Calculated properties

compound & symmetry & case & theory & remark & result \\
\hline
decomposition of chemisorbed or physisorbed Al(CH3)2Cl2 to surface-bound Al(CH3)2Cl and Cl on Al/Ru-terminated RuAl(110) & - & - & rev-vdW-DF2 & this method missed its lab check; a bond is so stretched that an adsorbate may be little more than its pieces; no saddle was found on the path; further bonds break past the saddle; the top lies below the separated reactants or products & proposed-path barrier height above the adsorbed initial state -0.03 eV \\
Si & - & defect pair of a Te substitutional and a Te substitutional, charge +1, spin 1/2, about C3v symmetry, nucleus: Si with 3 Si at 2.33 to 2.35 Å and 1 Te at 2.57 Å, 4.88 Å from the atom with the most spin, mean of 3 alike & HSE06 & probably depends on the cell's size & net spin within the atom's Voronoi cell 0.011 electrons; atomic p spin population ρ_p (PAW sphere) 0.002 electrons; integrated d spin density inside the atomic PAW sphere 0.001 electrons \\
amorphous Ga-Zn-O with Ga:Zn = 2:1 & - & Zn atom (bonded to 4 O; 2.39 Å from the defect) at an O vacancy holding one H (charge -1; as H on metal; the missing O was bonded to 2 Ga and 2 Zn; nearest metals Ga at 1.6 Å, Ga at 2.1 Å, Zn at 2.4 Å, Zn at 3.3 Å and Zn at 3.4 Å) & r2SCAN & not checked against measurements; a learned potential made the glass; metals trap two of the electrons; includes a lasting rearrangement of the glass; without the cell's charged background, about 0.2 eV higher per unit of positive charge; with the core hole its sign may differ & Zn 1s binding energy shift without final-state effects, relative to the Zn average in the defect-free film 0.53 eV; initial-state Zn 1s core-level binding energy shift relative to the same atom in the defect-free structure 0.25 eV \\
surface reaction BF2_ads → BF_ads + F_ads on single-crystal Pt(111) & - & - & rev-vdW-DF2 & not checked against measurements & reaction energy for separately adsorbed reactants and products 1.10 eV \\
Hf(NH2)Cp2Cl2 adsorbed on Hf/N-terminated HfN(100) & - & - & optB88-vdW//rev-vdW-DF2 & the same calculation in rev-vdW-DF2 missed its lab check; an adsorbate's ring lies on the surface, and has nearly left its metal & formation energy w.r.t. Hf(s) + CH4(g) + HCl(g) + NH3(g) + H2(g) 2.41 eV \\
a 5-atom Mg cluster on bare ZrN(100) & - & lowest heaped or upright form & r2SCAN+rVV10 & the program warned about an electronic state & shortest Mg-Mg distance in the cluster 3.08 angstrom; distance to the nearest surface N atom 2.24 angstrom; Hirshfeld-partitioned net spin moment on the supported cluster 0.4 Bohr magnetons; E_adh (vs. isolated cluster at its as-adsorbed geometry, positive if bound) 6.06 eV \\
reconstructed clean m-HfO2(001) surface & - & one impact of a neutral 25 eV Ar atom, normal incidence, b = 1.65 Å and 1.17 Å to O atoms at 0.1 Å and 1.7 Å below the top respectively, T_s = 0 K, depth counted from the highest atom of the host, positive below & r2SCAN molecular dynamics & the total energy wasn't well conserved; one trajectory, not a mean & slab kinetic energy at 34.6 fs 4.38 eV; slab kinetic energy at 40.8 fs 6.73 eV; slab kinetic energy at 85.1 fs 8.95 eV; slab kinetic energy at 143.1 fs 10.32 eV; slab kinetic energy at 185.1 fs 11.24 eV; slab kinetic energy at 242.1 fs 8.97 eV \\
gas-phase ligand exchange Zn(C2H5)2 + Al(N(CH3)2)3 → Zn(N(CH3)2)(C2H5) + Al(N(CH3)2)2(C2H5) & - & - & PBE0-D3(BJ)//ωB97X-D3(BJ) & not checked against measurements & enthalpy of reaction at 298 K 47.4 kJ mol⁻¹ \\
amorphous Ga-Zn-O with Ga:Zn = 1:5 & - & Zn atom (with a share of the trapped electrons; neighbours O at 1.89 and 1.93 Å; nearest metal Ga at 2.45 Å; 1.57 Å from the defect) at an O vacancy (charge 0; the missing O was bonded to 1 Ga and 2 Zn; nearest metals Zn at 1.6 Å, Zn at 1.6 Å, Ga at 1.6 Å, Zn at 3.2 Å and Zn at 3.4 Å) & HSE06 ΔSCF on r2SCAN geometries & not checked against measurements; a learned potential made the glass & ΔE_B(Zn 2p) with respect to the pristine-film Zn average 0.36 eV \\
alpha-cristobalite SiO2 (101) surface carrying 4.9 × 10¹⁴ single silanols/cm² & - & band of the antisymmetric deformation of CH3 bonded to Si (4 modes per cell) at the reacting site after the step O-H* + SiMe3(NEt2) → O-SiMe2(NEt2)* + CH4, computational cell 1.6 nm² in area & r2SCAN+rVV10 & such values missed their lab check in r2SCAN+rVV10; the product may have lower forms & harmonic frequency ω of the band's lowest-frequency mode 1435 cm^-1; upper end of the band's harmonic frequency range 1451 cm^-1 \\
surface reaction SiH2(CH3)2_ads → SiH(CH3)2_ads + H_ads on single-crystal Co(0001) & - & - & RPBE//rev-vdW-DF2 & not checked against measurements & reaction energy for separately adsorbed reactants and products -1.14 eV \\
gaseous CaO & - & name: calcium monoxide & binary-encounter-Bethe (BEB) theory on G0W0 levels//ωB97X-D3(BJ) & this method missed its lab check & peak value of the total electron ionisation cross-section Q_ion 9.16 Å² \\
hydroxylated hexagonal La2O3(0001), with 10.0 OH per nm² & - & reaction O-H* + O-AlMe(OiPr)* → (O)2Al(OiPr)* + CH4 (later ligand exchange; following O-H* + AlMe2(OiPr) → O-AlMe(OiPr)* + CH4; the grafted Al is bonded to one O and one OH of the surface), 1.20 nm² cell & r2SCAN+rVV10 & this method missed its lab check on barriers; may be largely strain & E_a 1.50 eV; energy barrier of the reverse surface reaction, from adsorbed products 1.67 eV \\
amorphous Ga-Zn-O with Ga:Zn = 5:1 & - & O atom (bonded to 3 Ga; 3.67 Å from the defect) at an O vacancy (charge 0; the missing O was bonded to 3 Ga; nearest metals Ga at 1.5 Å, Ga at 1.6 Å, Ga at 2.8 Å, Ga at 3.1 Å and Ga at 3.7 Å) & r2SCAN & not checked against measurements; a learned potential made the glass; with the core hole its sign may differ & O 1s binding energy shift without final-state effects, relative to the O average in the defect-free film -0.21 eV; initial-state O 1s core-level binding energy shift relative to the same atom in the defect-free structure -0.09 eV \\
4H-SiC & - & defect pair of interstitial C and a Mg substitutional on Si, at the k site of Si, total magnetic moment 0 μ_B for q = 0 and 1 μ_B for q = -1 & r2SCAN & other motions may carry the capture; such barriers missed their lab check, and real ones can be far lower & ΔE_b for e⁻ capture (Marcus), initial charge state 0 0.07 eV \\
clean W(110) surface & - & band of the W-O stretch of O bonded to Mo and W (mixed with the Mo-O stretch of O bonded to Mo and W; one mode per cell) at the reacting site before the step MoO2Cl* → MoO2* + Cl* (earlier: MoO2Cl2 dissociates at its bond to Cl), computational cell 1.1 nm² in area & r2SCAN+rVV10 & other bonds also changed, which the equation doesn't show & average length of the stretching bonds 1.935 angstrom; Cartesian interatomic force constant along the bond 10.9 eV/Å²; relative weight of the specified vibration in the band 56 % \\
Ta & Im-3m, no. 229 & substitutional Cr on the Ta site at the 1/2⟨111⟩ edge dislocation, b = 1/2⟨111⟩, ξ ∥ ⟨112⟩, (110) glide plane, defect repeated periodically every 8.0 Å along the line & PBEsol & - & nearest-neighbor distance of Cr in the bulk 2.75 angstrom; Löwdin partial charge of Cr in bulk material 0.34 e \\
amorphous Ga-Zn-O with Ga:Zn = 1:1 & - & O atom (bonded to 2 Ga and 1 Zn; 3.16 Å from the defect) at an O vacancy with one H 2.5 Å away (charge -1; as H on metal; the missing O was bonded to 1 Ga and 2 Zn; the metals nearest to the vacant site are Ga at 1.6 Å, Zn at 1.7 Å, Zn at 2.2 Å, Ga at 2.9 Å and Ga at 3.3 Å) & LAK on r2SCAN geometries & such values missed their lab check; a learned potential made the glass; metals trap two of the electrons & ¹⁷O C_Q 4.62 MHz \\
the aqueous cleavage of the Si-O bond of Si(OH)3-OGe(OH)3 (a cluster model of SiGe's oxide) by H3PO4 with H3O⁺ & - & 3 further explicit waters, etchant at 1 mol/L, its parts already together, a second alternative to the lowest path found, associative path & r2SCAN-D4/SMD//B3LYP-D4 & this method missed its lab check & free energy of activation ΔG_act (25 °C, max. rise from reactants or any prior minimum) 56.2 kJ mol⁻¹ \\
selenium-doped 2H-MoTe2 (P63/mmc) at a doping level of 2.6×10²⁰ atoms/cm³ (1% Te-site substitution) & - & layered bulk, periodic dopants (q = 0), undoped r2SCAN+rVV10 cell, w/o SOC & LAK on r2SCAN+rVV10 geometries & not checked against measurements & theoretical bandgap of the undoped material 0.942 eV; theoretical occupied–unoccupied gap of the doped cell on the sampled k-grid 0.930 eV \\
monoclinic ZrO2 & P21/c, no. 14 & C substitutional on O, O site surrounded by 3 Zr atoms averaging 2.09 Å away, m_tot(q = +2) = 2 μB, m_tot(q = +1) = 1 μB, q = +2 not in its ground-state configuration & r2SCAN & one charge is never the lowest (negative U); the host also self-traps holes; such barriers missed their lab check, and real ones can be far lower & classical hole-capture energy barrier from the crossing of the configuration-coordinate curves, initial charge +1 0.31 eV; nonradiative hole capture barrier in the Marcus approximation, charge state +1 before capture 0.32 eV \\
amorphous In-Ga oxide (In:Ga = 1:2) & - & 48 Ga atoms, defect-free, quenched sample 6 & HSE06 on r2SCAN geometries & such values missed their lab check; a learned potential made the glass & mean abs(C_Q) of Ga-71 over all sites 19.5 MHz; mean gallium-71 quadrupolar coupling magnitude C_Q for the 33 atoms with 4 oxygen nearest neighbours 20.0 MHz; mean gallium-71 quadrupolar coupling magnitude C_Q for the 14 atoms with 5 oxygen nearest neighbours 17.6 MHz \\
zinc-blende GaP & F-43m & Si on Ga's site next to a vacancy of P, charge 0, atom: Ga with 3 P at 2.40 to 2.55 Å and 1 Ga at 2.77 Å, 1.9 Å from the defect & r2SCAN & the vacancy's electrons may be shared out unevenly & ground-state Bader charge of Ga 0.56 e; change in Ga Bader charge relative to the perfect crystal -0.24 e \\
amorphous In-Ga-Zn oxide (In:Ga:Zn = 2:1:3) & - & nearest metal to an H on metal at an O vacancy holding two H (charge 0) & LAK ΔSCF on r2SCAN geometries & not checked against measurements; a learned potential made the glass & mean Zn 2p core-level binding-energy shift over 6 Zn sites (relative to the Zn mean in the defect-free film) 0.25 eV; minimum Zn 2p core-level binding-energy shift over 6 Zn sites (relative to the Zn mean in the defect-free film) -0.20 eV; shift in Zn 2p core-electron binding energy (ΔCEBE) from the Zn average of the film without defects, maximum of 6 zinc sites 1.04 eV; 1-standard-deviation spread of the Zn 2p XPS chemical shift over the 6 sites at which that atom is zinc 0.51 eV \\